formula  system  theory  remark  initial-state O 1s core-level binding energy shift relative to the O average in the defect-free film [eV]  initial-state chemical shift of the O 1s XPS binding energy from the same atom's defect-free value [eV]
InGaZnO4 in the amorphous phase  O atom (bonded to 1 In, 1 Ga and 2 Zn; 2.70 Å from the defect) at an O vacancy holding one H (charge +1; as H on metal; the missing O was bonded to 1 In and 2 Zn; nearest metals Zn at 2.0 Å, In at 2.1 Å, Zn at 2.3 Å, Ga at 2.8 Å and Ga at 3.0 Å)  r2SCAN meta-GGA  not checked against measurements; a learned potential made the glass; without the cell's charged background, about 0.2 eV higher per unit of positive charge; with the core hole its sign may differ  0.40  0.18